Mo interstitial in a-TeO2, mean over cells' lowest sites | r²SCAN+rVV10 on r²SCAN geometries (remark: not checked against measurements; a learned potential made the glass; a charge between them is left out, as it didn't stay on the guest) | (5+/0) defect level above the top of the valence band: 1.32 eV
aqueous cleavage of the Hf-O bond in Hf(OH)3-OTi(OH)3 (cluster model of doped or mixed HfO2) by HF with H3O⁺, 3 further explicit waters, etchant at 1 mol/L, its parts already together, a path on which the metal first binds the new group | r²SCAN-D4/SMD//B3LYP-D4 (remark: this method missed its lab check; includes the metal's uptake of water; the metal may hold too few waters; forms with a further bridge, which can be much lower, were left out) | Gibbs free energy of the product complex relative to the separated reactants at 25 °C: -102.1 kJ/mol
adsorbate-free Ru(0001), band of the skeletal bend at N bonded to two C and two Ru (mixed with the Ru-C stretch of CH2 bonded to N and Ru; one mode per cell) at the reacting site after the step NMe2* → MeN=CH2* + H* (earlier: NMe2 is adsorbed alone), 1.0 nm² cell | r²SCAN+rVV10 (remark: not checked against measurements; the product may have lower forms) | absolute IR intensity A per cell (E-field perpendicular to the surface): 0.1 km/mol
a 5-atom Zn cluster on Si(100)-(2×1), with one H on each dimer atom, lowest flat-lying form | r²SCAN+rVV10 | shortest Zn-Zn distance in the cluster: 2.52 Å | closest contact with a surface H atom: 2.41 Å | cluster net charge from Bader analysis: 0.52 e | net Hirshfeld spin moment of the cluster: 0.0 Bohr magnetons | adhesion energy relative to the free cluster frozen in its supported geometry (positive = bound): 2.10 eV
the reaction CH3CH2OH* → CH3CH2O* + H* on Mo(110) precovered with 2.3 acac per nm², 1.75 nm² cell, acac: acetylacetonate | optB88-vdW//rev-vdW-DF2 (remark: not checked against measurements; the layer has a lower arrangement that the search missed) | ΔE of reaction with adsorbates at infinite separation: -1.38 eV
monoclinic ZrO2 (space group P21/c), C on O's site, on the O site with 3 Zr neighbours at a mean 2.09 Å, net spin 1 μB at charge +3 and 2 μB at charge +2 | r2SCAN (remark: it has rearranged away from the named sites; one charge is never the lowest (negative U); the spin is unsure; this method missed its lab check) | (3+/2+) defect level above the top of the valence band: 2.26 eV | (3+/2+) defect level below the bottom of the conduction band: 1.89 eV
slab model of the monoclinic ZrO2 (-111) surface (P21/c, free-standing, 6 cation layers), bare, doped with 1 Ta for Zr and 1 N for O per 44 Å² cell, dopants in the second cation layer | one-shot HSE06 on r²SCAN+rVV10 orbitals and geometries (remark: not checked against measurements) | Ta incorporation energy (source: monoclinic TaON, sink: monoclinic ZrO2): 0.310 eV per Ta
3R-MoS2, Li_Mo center | DD-RSH-CAM | zero-phonon line for hole capture in charge state -2: 0.75 eV | E_rel (h⁺ capture at q = -2): 0.03 eV | free-to-bound emission peak (radiative hole capture, initial q = -2): 0.72 eV | PL band width W(300 K) for hole capture by the -2 state: 0.09 eV